First-principles data

Calculations on an YAgW2O8(010) slab in C2/m (Y termination above 2 O and W, from the bulk band edges) with r²SCAN yield an ionization potential of 5.22 eV.
Calculations on the P_Al defect in ordered Ga0.25Al0.75P in P-43m with r2SCAN with HSE06 band edges yield a (2+/+) double donor level above the valence band of 1.26 eV, a (2+/+) double donor level below the conduction band of 1.06 eV, a (+/0) donor level above the valence band of 1.59 eV, a (+/0) donor level below the conduction band of 0.73 eV, a (0/−) acceptor level above the valence band of 2.22 eV and a (0/−) acceptor level below the conduction band of 0.10 eV.
With r2SCAN with HSE06 band edges, we obtain for the Mg_Ga defect in ZnGa4As4S in R3m (site 3a at 0 0 0.4) a (0/−) acceptor level above the valence band of 0.04 eV and a (0/−) acceptor level below the conduction band of 1.39 eV.
Calculations on the V_Sn defect in Cu2HgSnTe2Se2 in C2 (in the growth that favours it most) with r2SCAN+rVV10 with HSE06 band edges yield a defect formation energy of the +2 charge state for E_F at the valence band edge of 1.64 eV, a defect formation energy of the +1 charge state for E_F at the valence band edge of 1.99 eV and a defect formation energy of the -2 charge state for E_F at the valence band edge of 3.06 eV.